| Crystal | System | Theory | Remark | Result |
|---|---|---|---|---|
| SiO2/Si0.25Ge0.75(001) stack (unstrained substrate) | mean line of the regular O atoms inside the amorphous SiO2 in a stack | PBEsol on HSE06 geometries | one small model of the interface; the alloy is an ordered stand-in | standard deviation of the initial-state O 1s core-level shift across atoms 0.12 eV |
| bilayer of a-La2O3 on top of a-HfO2 | mean line of the regular O atoms inside the amorphous La2O3 in a stack | PBEsol on HSE06 geometries | one small model of the interface | standard deviation of the initial-state O 1s core-level shift across atoms 0.14 eV |
| In-Ga-Zn oxide (amorphous, 4:2:3 metal atomic ratio) | 96 O atoms, defect-free, quenched sample 3 | r2SCAN meta-GGA | not checked against measurements; a learned potential made the glass | standard deviation of the initial-state O 1s core-level shift across atoms 0.37 eV; lowest O 1s binding energy relative to the mean over O atoms (initial state) -0.76 eV; most positive initial-state O 1s chemical shift from the average binding energy of these oxygen atoms 1.06 eV |